DFT results

Task: estimate the r2SCAN result for ThMnAs2 (P-3m1, trigonal) (elements: metals).
Answer: minimum site-exchange energy of two unlike atoms 0.33 eV

Q: What does r2SCAN give for interstitial H in TiAl2 (Cmmm)?
A: The binding energy for single-H insertion is -0.17 eV, the effective volume of one added hydrogen atom is 1.7 Å^3 and the net cell magnetic moment change ΔM for one added H atom is 0.00 μ_B.

Q: What does HSE06 without dispersion (on r²SCAN+rVV10's structures) give for Si2O3S (C2/m) (scheme: MBD-FI, parts: layers)?
A: The E_exf (HSE06, no dispersion) is -1.5 meV/Å².

Experiment gives IrAsSe (pyrite-type derivative) a density of 10.97 g/cm³ (298 K, X-ray density).
Q: What does r²SCAN+rVV10 give for IrAsSe (P21, monoclinic)?
A: The density is 10.88 g cm⁻³, the E_hull (compound itself excluded from the hull) is 19 meV per atom and the cohesion energy is 5.04 eV/atom.

Q: What does the study of adsorption in HSE06+D4 (starting from r²SCAN+rVV10's structures) give for a (001)-oriented surface of K2Ag8MnAl5F28 (P4/m, tetragonal) (slab: large) (remark: on one of two sides that nearly tie)?
A: The CO adsorption energy (HSE06+D4) is -0.87 eV.

Q: What does r2SCAN give for Zr11C8 (P2/m, monoclinic)?
A: The cell volume per atom is 16 Å³ per atom.

Q: What does r²SCAN+rVV10 give for SnS2 (Fd-3m) (remark: with most of the surface rearranged)?
A: The crystal elongation from the Wulff construction is 1, the flatness of the equilibrium crystal shape is 1, the weighted surface energy of the Wulff shape is 0.53 J/m2, the energy of formation for a particle 5 nanometres in size is -0.426 eV/atom and the sphericity of the Wulff shape is 0.98.

Task: estimate the HSE06 result for Li2BaSrP2 (Pnnm).
Answer: net spin moment 0.0 μ_B/atom

Task: estimate the r2SCAN result for ferroelectric strontium bismuth tantalate.
Answer: net spin moment 0.0 μ_B/atom

Task: estimate the HSE06 result for MgCd2BeS4 (I-4).
Answer: theoretical band gap 3.3 eV

Task: estimate the HSE06+D3 result for Hg2ZnTe3 (Cc, monoclinic).
Answer: theoretical band gap 0.8 eV

Task: estimate the r²SCAN+U result for Ti2VO6 (P42/mnm, tetragonal).
Answer: density 4.37 g cm⁻³ and E_hull (compound itself excluded from the hull) 21 meV per atom

Q: What does r²SCAN+rVV10 give for Zr7Ni8Sn4Sb4 (I-4m2)?
A: The density is 7.72 g cm⁻³, the E_hull (compound itself excluded from the hull) is 8 meV per atom and the cohesion energy is 5.36 eV/atom.

Task: estimate the r²SCAN+rVV10 result for In7As5Te3 (R3m, rhombohedral).
Answer: shear modulus G 23 GPa and elastic modulus (E) 60 GPa

Q: What does HSE06 give for Sr2ScGaSe5 (Cmc21, orthorhombic)?
A: The theoretical band gap is 2.2 eV.

Task: estimate the HSE06 result for Ga2ZrSe2S2 (R3m, rhombohedral).
Answer: theoretical minimum direct band gap 1.53 eV and theoretical electronic band gap Eg with SOC included 1.05 eV

Task: estimate the r²SCAN+rVV10 result for Ni6GaTe8Br3 (P-3m1, trigonal).
Answer: formation energy -0.3 eV/atom

Q: What does PBEsol give for the (20-21) surface of VRe3C2 (P63/mmc)?
A: The E_surf is 3.4 J/m2.

Task: estimate the r2SCAN result for Ti2V4C5 (C2/m, monoclinic).
Answer: net spin moment 0.0 μ_B/atom

Task: estimate the r²SCAN+U result for Mo7Si15O41(BO3)(PO4) (P1, triclinic) (remark: the magnetic order is undecided).
Answer: net spin moment 0.1 μ_B/atom

Q: What does r2SCAN give for a (010)-oriented surface of MgRhSn2 (Cmcm, orthorhombic)?
A: The work function φ is 3.7 eV.

Q: What does r²SCAN+rVV10 give for NaLiSn3O7 (P-1)?
A: The incompressibility is 61 GPa.

Q: What does PBEsol give for Nb5Tl2Te2 (P4/nmm, tetragonal)?
A: The incompressibility is 59 GPa.

Task: estimate the r²SCAN+rVV10 result for K2Ca6As (P-3m1, trigonal).
Answer: cell volume per atom 46 Å³ per atom

Task: estimate the r²SCAN+rVV10 result for Rb2MgS3 (P-1, triclinic) (treated as non-magnetic).
Answer: formation energy -1.3 eV/atom

Task: estimate the r2SCAN result for YZr5N8 (I-4, tetragonal) (rich: N).
Answer: E_surf for the lowest-energy termination of the most easily formed face in the N-rich limit 1.44 J/m2

Task: estimate the r²SCAN+rVV10 result for TlPb2BiTe4 (P4/mmm, tetragonal).
Answer: incompressibility 45 GPa

Task: estimate the rev-vdW-DF2 result for HgC8F15 (P-1).
Answer: net spin moment 0.0 μ_B/atom

Task: estimate the r2SCAN result for a (100)-oriented surface of rocksalt barium oxide.
Answer: E_surf 0.4 J/m2

Q: What does PET-MAD, on structures that it relaxed and DFT didn't give for the (001) surface of Ce7In3O2 (I4/mmm) (remark: on (001), next to Ce)?
A: The dissociative adsorption energy of N2 with fragments on neighboring sites, relaxed and evaluated with a machine-learned potential is -3.80 eV.

Q: What does r2SCAN give for La4SnSb2 (I-42d)?
A: The formation energy is -1.2 eV/atom.

Task: estimate the r²SCAN+rVV10 result for InVI3 (P63/mmc, hexagonal).
Answer: net spin moment 0.0 μ_B/atom